First-principles data

[RPBE//rev-vdW-DF2] CH3C(O)CCHC(CCH)CH(CH)CH2 + O → CH3C(O)CCHC(CCH)CH(C)CH2 + OH reaction with all species adsorbed on Ru(10-15) (remark: not checked against measurements): ΔrE for separately adsorbed species = 0.24 eV
[r2SCAN+rVV10//rev-vdW-DF2] CH3C(CH)OH(ads) → CH3C(CH)O(ads) + H(ads) on the Mo(110) surface (remark: not checked against measurements): ΔrE for separately adsorbed species = -1.15 eV